DFT results

- InGaZnO$_4$ in the amorphous phase, Zn atom (bonded to 4 O; 3.55 Å from the defect) at an O vacancy holding one H (charge +1; as H on metal; the missing O was bonded to 1 Ga and 2 Zn; nearest metals Zn at 1.8 Å, Zn at 2.6 Å, Ga at 3.5 Å, Zn at 3.6 Å and Zn at 3.6 Å): LAK on r²SCAN geometries (remark: such values missed their lab check; a learned potential made the glass; includes a lasting rearrangement of the glass) ⁶⁷Zn NQCC (C_Q) 37.8 MHz